Computed values

r2SCAN predicts that rhombohedral Hf1 N2 Sc1 [R$\bar{3}$m] has a N(E$_{F}$) including spin-orbit coupling of 0.22 per eV per atom and a cohesive energy with SOC of 7.01 eV per atom.
r2SCAN gives Sc6RhTe2 [P-62m] a N(E$_{F}$) including spin-orbit coupling of 0.91 per eV per atom.